Simulation summary

compound	symmetry	theory	result
Ba₂Bi₂O₅	P2₁/c, No. 14	r²SCAN	rms displacement at 298 K (Ba, a) 0.109 Å; rms displacement at 298 K (Ba, b) 0.090 Å; rms displacement at 298 K (Ba, c) 0.119 Å; rms displacement at 298 K (Bi, a) 0.088 Å; rms displacement at 298 K (Bi, b) 0.091 Å; rms displacement at 298 K (Bi, c) 0.094 Å
YNiGe₂	Cmcm, No. 63	r²SCAN	rms displacement at 298 K (Y, a) 0.078 Å; rms displacement at 298 K (Y, b) 0.087 Å; rms displacement at 298 K (Y, c) 0.082 Å; rms displacement at 298 K (Ni, a) 0.085 Å; rms displacement at 298 K (Ni, b) 0.080 Å; rms displacement at 298 K (Ni, c) 0.084 Å
TiCuSi	Pnma, No. 62	r²SCAN	rms displacement at 298 K (Si, a) 0.070 Å; rms displacement at 298 K (Si, b) 0.065 Å; rms displacement at 298 K (Si, c) 0.073 Å
Sr₃AgSbO₆	R3̄c, No. 167	r²SCAN	rms displacement at 298 K (Ag, c) 0.069 Å; rms displacement at 298 K (Ag, perpendicular to c) 0.153 Å; rms displacement at 298 K (Sr, c) 0.082 Å; rms displacement at 298 K (Sr, perpendicular to c) 0.083 Å; rms displacement at 298 K (Sb, c) 0.059 Å; rms displacement at 298 K (Sb, perpendicular to c) 0.061 Å
MgVO₃	Cmcm, No. 63	r²SCAN+U	rms displacement at 298 K (O, a) 0.104 Å; rms displacement at 298 K (O, b) 0.101 Å; rms displacement at 298 K (O, c) 0.104 Å
Y₂IrO₆	P2₁/c, No. 14	r²SCAN	rms displacement at 298 K (Y, a) 0.079 Å; rms displacement at 298 K (Y, b) 0.072 Å; rms displacement at 298 K (Y, c) 0.088 Å; rms displacement at 298 K (Ir, a) 0.067 Å; rms displacement at 298 K (Ir, b) 0.068 Å; rms displacement at 298 K (Ir, c) 0.070 Å
RbCd(CO₃)F	P6̄c2, No. 188	r²SCAN	rms displacement at 298 K (O, c) 0.151 Å; rms displacement at 298 K (O, perpendicular to c) 0.113 Å; rms displacement at 298 K (F, c) 0.099 Å; rms displacement at 298 K (F, perpendicular to c) 0.177 Å
MgSbAsO₆	P3̄1c, No. 163	r²SCAN	rms displacement at 298 K (O, c) 0.073 Å; rms displacement at 298 K (O, perpendicular to c) 0.068 Å
Ca₅GeSe₆	C2/m, No. 12	r²SCAN+rVV10	rms displacement at 298 K (Ca, a) 0.098 Å; rms displacement at 298 K (Ca, b) 0.098 Å; rms displacement at 298 K (Ca, c) 0.098 Å; rms displacement at 298 K (Ge, a) 0.142 Å; rms displacement at 298 K (Ge, b) 0.144 Å; rms displacement at 298 K (Ge, c) 0.145 Å
Sr₆Cr₉O₂S₂₂	R3̄, No. 148	r²SCAN	rms displacement at 298 K (Sr, c) 0.115 Å; rms displacement at 298 K (Sr, perpendicular to c) 0.146 Å; rms displacement at 298 K (Cr, c) 0.107 Å; rms displacement at 298 K (Cr, perpendicular to c) 0.099 Å; rms displacement at 298 K (O, c) 0.101 Å; rms displacement at 298 K (O, perpendicular to c) 0.130 Å
Cu3Nb2O8	P-1	r²SCAN	rms displacement at 298 K (Cu, a) 0.076 Å; rms displacement at 298 K (Cu, b) 0.069 Å; rms displacement at 298 K (Cu, c) 0.092 Å; rms displacement at 298 K (Nb, a) 0.062 Å; rms displacement at 298 K (Nb, b) 0.063 Å; rms displacement at 298 K (Nb, c) 0.074 Å
Ba₂PtH₆	Cmce, No. 64	r²SCAN	rms displacement at 298 K (H, a) 0.169 Å; rms displacement at 298 K (H, b) 0.184 Å; rms displacement at 298 K (H, c) 0.184 Å
NaBaAlS₃	Pnma, No. 62	r²SCAN	rms displacement at 298 K (Na, a) 0.173 Å; rms displacement at 298 K (Na, b) 0.156 Å; rms displacement at 298 K (Na, c) 0.194 Å; rms displacement at 298 K (Ba, a) 0.113 Å; rms displacement at 298 K (Ba, b) 0.099 Å; rms displacement at 298 K (Ba, c) 0.119 Å
BaGa(BO₃)F₂	P6₃/m, No. 176	r²SCAN	rms displacement at 298 K (O, c) 0.119 Å; rms displacement at 298 K (O, perpendicular to c) 0.075 Å; rms displacement at 298 K (F, c) 0.093 Å; rms displacement at 298 K (F, perpendicular to c) 0.121 Å
Si₂ON₂	Cmc2₁, No. 36	r²SCAN	rms displacement at 298 K (Si, a) 0.057 Å; rms displacement at 298 K (Si, b) 0.053 Å; rms displacement at 298 K (Si, c) 0.052 Å; rms displacement at 298 K (O, a) 0.057 Å; rms displacement at 298 K (O, b) 0.089 Å; rms displacement at 298 K (O, c) 0.092 Å
MnSiO₃ clinopyroxene	-	r²SCAN+U	rms displacement at 298 K (Mn, a) 0.088 Å; rms displacement at 298 K (Mn, b) 0.091 Å; rms displacement at 298 K (Mn, c) 0.082 Å; rms displacement at 298 K (Si, a) 0.066 Å; rms displacement at 298 K (Si, b) 0.077 Å; rms displacement at 298 K (Si, c) 0.066 Å
MgMn₂V₂O₈	Amm2, No. 38	r²SCAN+U	rms displacement at 298 K (Mg, a) 0.084 Å; rms displacement at 298 K (Mg, b) 0.143 Å; rms displacement at 298 K (Mg, c) 0.083 Å; rms displacement at 298 K (Mn, a) 0.082 Å; rms displacement at 298 K (Mn, b) 0.093 Å; rms displacement at 298 K (Mn, c) 0.085 Å
MgSO4	Cmcm	r²SCAN	rms displacement at 298 K (O, a) 0.084 Å; rms displacement at 298 K (O, b) 0.087 Å; rms displacement at 298 K (O, c) 0.089 Å
CaY₂O₄	Pnma, No. 62	r²SCAN	rms displacement at 298 K (O, a) 0.090 Å; rms displacement at 298 K (O, b) 0.077 Å; rms displacement at 298 K (O, c) 0.084 Å
CuInMo₂O₈	C2/c, No. 15	r²SCAN	rms displacement at 298 K (Mo, a) 0.073 Å; rms displacement at 298 K (Mo, b) 0.068 Å; rms displacement at 298 K (Mo, c) 0.060 Å; rms displacement at 298 K (O, a) 0.085 Å; rms displacement at 298 K (O, b) 0.088 Å; rms displacement at 298 K (O, c) 0.083 Å
BaAl₂Te₂Se₂	Cccm, No. 66	r²SCAN+rVV10	rms displacement at 298 K (Te, a) 0.104 Å; rms displacement at 298 K (Te, b) 0.108 Å; rms displacement at 298 K (Te, c) 0.136 Å; rms displacement at 298 K (Se, a) 0.114 Å; rms displacement at 298 K (Se, b) 0.134 Å; rms displacement at 298 K (Se, c) 0.113 Å
La₃ScO₆	Cmc2₁, No. 36	r²SCAN	rms displacement at 298 K (La, a) 0.073 Å; rms displacement at 298 K (La, b) 0.075 Å; rms displacement at 298 K (La, c) 0.071 Å; rms displacement at 298 K (Sc, a) 0.085 Å; rms displacement at 298 K (Sc, b) 0.081 Å; rms displacement at 298 K (Sc, c) 0.064 Å
Sr2CoInO5	Cmc21	r²SCAN+U	rms displacement at 298 K (Sr, a) 0.074 Å; rms displacement at 298 K (Sr, b) 0.079 Å; rms displacement at 298 K (Sr, c) 0.099 Å; rms displacement at 298 K (Co, a) 0.091 Å; rms displacement at 298 K (Co, b) 0.095 Å; rms displacement at 298 K (Co, c) 0.094 Å
RbCr3S3	P63/m	r²SCAN	rms displacement at 298 K (Rb, c) 0.180 Å; rms displacement at 298 K (Rb, perpendicular to c) 0.143 Å; rms displacement at 298 K (Cr, c) 0.087 Å; rms displacement at 298 K (Cr, perpendicular to c) 0.108 Å; rms displacement at 298 K (S, c) 0.094 Å; rms displacement at 298 K (S, perpendicular to c) 0.112 Å
CsPbPO₄	Pnma, No. 62	r²SCAN	rms displacement at 298 K (Cs, a) 0.151 Å; rms displacement at 298 K (Cs, b) 0.132 Å; rms displacement at 298 K (Cs, c) 0.151 Å; rms displacement at 298 K (Pb, a) 0.114 Å; rms displacement at 298 K (Pb, b) 0.141 Å; rms displacement at 298 K (Pb, c) 0.136 Å
Nd3RuO7	Amm2	r²SCAN	rms displacement at 298 K (Nd, a) 0.071 Å; rms displacement at 298 K (Nd, b) 0.071 Å; rms displacement at 298 K (Nd, c) 0.114 Å; rms displacement at 298 K (Ru, a) 0.054 Å; rms displacement at 298 K (Ru, b) 0.055 Å; rms displacement at 298 K (Ru, c) 0.092 Å
GaRhS3	Pnma	r²SCAN	rms displacement at 298 K (Ga, a) 0.103 Å; rms displacement at 298 K (Ga, b) 0.087 Å; rms displacement at 298 K (Ga, c) 0.099 Å; rms displacement at 298 K (Rh, a) 0.074 Å; rms displacement at 298 K (Rh, b) 0.066 Å; rms displacement at 298 K (Rh, c) 0.076 Å
BaSrZnS₃	Pnma, No. 62	r²SCAN+rVV10	rms displacement at 298 K (Zn, a) 0.095 Å; rms displacement at 298 K (Zn, b) 0.102 Å; rms displacement at 298 K (Zn, c) 0.097 Å; rms displacement at 298 K (S, a) 0.093 Å; rms displacement at 298 K (S, b) 0.096 Å; rms displacement at 298 K (S, c) 0.096 Å
BaSrSn	Pnma	r²SCAN	rms displacement at 298 K (Sn, a) 0.125 Å; rms displacement at 298 K (Sn, b) 0.118 Å; rms displacement at 298 K (Sn, c) 0.119 Å
SrCr₂As₂	I4/mmm, No. 139	r²SCAN	rms displacement at 298 K (Sr, c) 0.109 Å; rms displacement at 298 K (Sr, perpendicular to c) 0.103 Å; rms displacement at 298 K (Cr, c) 0.098 Å; rms displacement at 298 K (Cr, perpendicular to c) 0.096 Å; rms displacement at 298 K (As, c) 0.102 Å; rms displacement at 298 K (As, perpendicular to c) 0.093 Å
SrCoOSe	P6₃mc, No. 186	r²SCAN	rms displacement at 298 K (Sr, c) 0.108 Å; rms displacement at 298 K (Sr, perpendicular to c) 0.090 Å; rms displacement at 298 K (Co, c) 0.095 Å; rms displacement at 298 K (Co, perpendicular to c) 0.097 Å; rms displacement at 298 K (O, c) 0.097 Å; rms displacement at 298 K (O, perpendicular to c) 0.101 Å
Ba₂IrO₅	Pnma, No. 62	r²SCAN	rms displacement at 298 K (Ba, a) 0.097 Å; rms displacement at 298 K (Ba, b) 0.085 Å; rms displacement at 298 K (Ba, c) 0.089 Å; rms displacement at 298 K (Ir, a) 0.065 Å; rms displacement at 298 K (Ir, b) 0.060 Å; rms displacement at 298 K (Ir, c) 0.064 Å